Simulation summary

We ran DFT (PBEsol) on Rb<sub>2</sub>PbSe<sub>2</sub>O<sub>8</sub> (space group R-3m) and found that its formation energy per atom is -1.27 eV atom⁻¹. We ran DFT (r2SCAN) on CsAgO<sub>2</sub> (space group Pmmm) and found that its formation energy per atom is -0.71 eV atom⁻¹. When LuAlH6 (space group R-3m) is calculated with SevenNet-l3i5 (machine-learned potential), the formation energy per atom is -0.23 eV atom⁻¹. When LaNi<sub>2</sub>C<sub>4</sub> (space group I4<sub>1</sub>/amd) is calculated with DFT (PBEsol), the formation energy per atom is 0.61 eV atom⁻¹. We ran r2SCAN-L on Si<sub>2</sub>C<sub>3</sub> (space group Imm2) (remark: doubtful: it includes the strain energy of another functional's geometry) and found that its formation energy per atom is 0.48 eV atom⁻¹. We ran DFT (r2SCAN) on In4BNAs4 (space group R3m) and found that its formation energy per atom is 0.03 eV atom⁻¹. We ran DFT (r2SCAN) on Fe4Ga5Si3 (space group C2) (remark: doubtful: it includes the strain energy of another functional's geometry) and found that its formation energy per atom is 0.11 eV atom⁻¹. We ran PET-OMat-S (machine-learned potential) on KCuH3 (space group I4/mmm) and found that its formation energy per atom is -0.03 eV atom⁻¹. We ran DFT-LDA on Pt<sub>8</sub>SbP<sub>2</sub> (space group C2/m) (remark: doubtful: it includes the strain energy of another functional's geometry) and found that its formation energy per atom is -0.26 eV atom⁻¹. We ran DFT (r2SCAN) on FeCo2Ir2ZnGa2 (space group Fmm2) and found that its formation energy per atom is -0.29 eV atom⁻¹. When Ba<sub>4</sub>SrMgN<sub>2</sub>Bi<sub>2</sub> (space group Cmmm) is calculated with AM05, the formation energy per atom is -0.91 eV atom⁻¹. When V<sub>2</sub>FePd<sub>5</sub> (space group P-4m2) is calculated with DFT (PBEsol) (remark: doubtful), the formation energy per atom is -0.20 eV atom⁻¹. We ran DFT (r2SCAN) on In<sub>2</sub>Ga<sub>2</sub>SbTe<sub>3</sub> (space group Imm2) (remark: doubtful: it includes the strain energy of another functional's geometry) and found that its formation energy per atom is -0.23 eV atom⁻¹. We ran AM05 on Mg<sub>3</sub>ZnTi<sub>2</sub>Si<sub>2</sub>O<sub>12</sub> (space group P1) (remark: doubtful: it includes the strain energy of another functional's geometry) and found that its formation energy per atom is -2.66 eV atom⁻¹. When BaMgZn2 (space group R3m) is calculated with hybrid DFT (HSE06), the formation energy per atom is -0.13 eV atom⁻¹. When AuCuIn2 (space group P-6m2) is calculated with DFT (r2SCAN), the formation energy per atom is 0.02 eV atom⁻¹.